Computed values

r²SCAN gives tetragonal GdNbIr2Sb2 (gadolinium niobium iridium antimonide) in I-42d a density of 11.23 g/cm^3 and an E_coh per atom of 5.83 eV per atom.

r²SCAN+rVV10 predicts that HgCdSe2 in I-42d has a density of 6.81 g/cm^3, a formation energy with respect to competing phases of 17 meV/atom and an E_coh per atom of 2.34 eV per atom.

PBE gives tetragonal ZrSF in P4/nmm a density of 5.40 g/cm^3, a formation energy with respect to competing phases of 322 meV/atom, an E_coh per atom of 5.66 eV per atom and a total density of states (TDOS) at E_F of 0.75 per eV per atom.

In the lab, HfV2 (Laves C15, Fd-3m) shows a density of 9.3 g/cm³. PBE gives hexagonal Hf-V compound HfV2 in P6/mmm a density of 9.20 g/cm^3, a formation energy with respect to competing phases of 276 meV/atom, an E_coh per atom of 5.45 eV per atom and a total density of states (TDOS) at E_F of 1.21 per eV per atom.

r²SCAN gives tetragonal LiLaSiS4 in I-4 a density of 3.26 g/cm^3, a formation energy with respect to competing phases of 43 meV/atom and an E_coh per atom of 4.74 eV per atom.

r²SCANh predicts that orthorhombic NaPrTc2O6 (sodium praseodymium technetium oxide) in Pmn2_1 has a density of 6.42 g/cm^3.

r²SCAN gives orthorhombic Ce-Pt-Sn compound Ce3Pt2Sn3 in Cmcm a density of 9.53 g/cm^3, a formation energy with respect to competing phases of 12 meV/atom, an E_coh per atom of 5.16 eV per atom and a total density of states (TDOS) at E_F of 0.48 per eV per atom.

r²SCAN gives matlockite-type praseodymium oxychloride a density of 5.59 g/cm^3 and a formation energy with respect to competing phases of -201 meV/atom.

r²SCAN+rVV10 gives orthorhombic YScSe3 (yttrium scandium selenide) in Pnma a density of 5.48 g/cm^3, a formation energy with respect to competing phases of 43 meV/atom and an E_coh per atom of 5.37 eV per atom.

r²SCAN+rVV10 gives monoclinic ZrICl in C2/m a density of 5.20 g/cm^3, a formation energy with respect to competing phases of 26 meV/atom and an E_coh per atom of 4.43 eV per atom.

PBE gives tetragonal LaSbTe in P4/nmm a density of 6.82 g/cm^3, a formation energy with respect to competing phases of -85 meV/atom, an E_coh per atom of 4.39 eV per atom and a total density of states (TDOS) at E_F of 0.25 per eV per atom.

r²SCAN+rVV10 predicts that orthorhombic TiSnS3 (titanium tin sulfide) in Pnma has a density of 4.36 g/cm^3, a formation energy with respect to competing phases of 87 meV/atom, an E_coh per atom of 4.55 eV per atom and a total density of states (TDOS) at E_F of 0.13 per eV per atom.

r²SCAN gives Ni3Te4 in C2/m a density of 7.99 g/cm^3, a formation energy with respect to competing phases of 31 meV/atom, an E_coh per atom of 3.48 eV per atom and a total density of states (TDOS) at E_F of 0.54 per eV per atom.

In experiments on FeF2 (P42/mnm), the cohesive energy is 4.29 eV per atom (heats of formation). In experiments on FeF2 (rutile, P42/mnm), the density is 4.28 g/cm³. PBE predicts that trigonal FeF2 (ferrous fluoride) in P31m has a density of 3.54 g/cm^3 and an E_coh per atom of 4.25 eV per atom.

r²SCAN gives Cs2NaAu6Bi in Fm-3m a density of 8.38 g/cm^3, an E_coh per atom of 2.44 eV per atom and a total density of states (TDOS) at E_F of 0.15 per eV per atom.

r²SCAN gives hexagonal NaBaNiH3 (sodium barium nickel hydride) in P6_3/mmc a density of 4.26 g/cm^3, a formation energy with respect to competing phases of 43 meV/atom and an E_coh per atom of 2.83 eV per atom.

r²SCAN+rVV10 predicts that trigonal Lu2OCl in P-3m1 has a density of 7.68 g/cm^3 and an E_coh per atom of 5.68 eV per atom.

r²SCAN+rVV10 gives orthorhombic EuBiSb (europium bismuth antimonide) in Cmcm a density of 8.93 g/cm^3, a formation energy with respect to competing phases of -5 meV/atom, an E_coh per atom of 3.40 eV per atom and a total density of states (TDOS) at E_F of 0.43 per eV per atom.

r²SCAN+rVV10 gives monoclinic TlMoCl4 (thallium molybdenum chloride) in C2/m a density of 4.97 g/cm^3, a formation energy with respect to competing phases of 23 meV/atom and an E_coh per atom of 3.53 eV per atom.

r²SCAN predicts that Zr2N2S in P-3m1 has a density of 5.52 g/cm^3 and a formation energy with respect to competing phases of 11 meV/atom.

r²SCAN gives tetragonal Cu2CrSnS4 (copper chromium tin sulfide) in I-42m a density of 4.39 g/cm^3, a formation energy with respect to competing phases of 149 meV/atom and an E_coh per atom of 3.78 eV per atom.

PBE gives cubic RbUO3 (rubidium uranium oxide) in Pm-3m a density of 7.44 g/cm^3, a formation energy with respect to competing phases of -46 meV/atom and an E_coh per atom of 6.15 eV per atom.

In experiments on WSe2 (P63/mmc), the density is 9.2 g/cm³ (hexagonal, 298 K). r²SCAN+D4 predicts that 2H-tungsten diselenide has a density of 9.09 g/cm^3 and a formation energy with respect to competing phases of -617 meV/atom.

PBE gives orthorhombic Ta2Nb3Si3B in Cmcm a density of 9.16 g/cm^3, a formation energy with respect to competing phases of 6 meV/atom, an E_coh per atom of 7.04 eV per atom and a total density of states (TDOS) at E_F of 0.48 per eV per atom.